FrCrS2 (R-3m)
functional: HSE06
theoretical band gap: 2.11 eV

Mg4Sc5Ni (P4/mmm)
functional: OFR2
density of states within about 0.2 eV of the Fermi level: 0.939 states/eV per atom